Calculated properties

When the gas-phase reaction Co(SiH3)(CO)4 → Co(CO)4 + SiH3 is calculated with CCSD(T)//PBE0-D3(BJ) (remark: not checked against measurements; a large T1 diagnostic), the BDE at 298 K is 250.9 kJ mol⁻¹.